Simulation summary

Crystal  Space group  Functional  Remark  ΔE_mix vs. Cm MgCdZnO3 and Cm MgCdCaO3 [meV/atom]
Mg2Cd2CaZnO6  Cm, monoclinic  SevenNet-0 (machine-learned potential)  doubtful: the cell and its end members may not have kept one structure  10.93